{"compound": "Y2NiZn", "space_group": "Fm-3m", "system": "(110) surface, 9.7 Å film", "method": "HSE06", "theoretical band gap [eV]": 0.0}
{"compound": "CrMoW", "space_group": "P3m1, no. 156", "method": "r²SCAN", "volume [Å³/atom]": 14}
{"compound": "C14 Co₂Ta", "space_group": "P6₃/mmc, no. 194", "method": "HSE12s", "remark": "doubtful: the run may have ended in a false, metastable or unconverged electronic or spin state", "density of states within about 0.4 eV of the Fermi level [states/eV per atom]": 0.368, "spin polarisation near the Fermi level [%]": 21.95, "largest spin moment on one atom [μB]": 2.327}
{"compound": "SnGe2", "space_group": "Cm", "system": "As substituting for Ge (site 6 of 8), 1 in 24", "method": "r²SCAN", "density of states within about 0.4 eV of the Fermi level [states/eV per atom]": 0.158}